Calculated properties

| crystal | symmetry | method | result |
|---|---|---|---|
| monoclinic Ag2Te2S | C2/m | r2SCAN+rVV10 | field gradient Vzz (S) 14.2 ×10²¹ V/m²; field gradient's asymmetry (S) 0.14; quadrupole coupling size (S) 23.8 MHz; highest NQR line (S) 11.9 MHz |
| hexagonal In3PtY3Si2 | P-62m | DFT (r2SCAN) | shear modulus 46.2 GPa; Young's modulus 118 GPa; Poisson ratio 0.28; density 7.34 g/cm³; hydrostatic bulk modulus 89.4 GPa; universal anisotropy index 0.78 |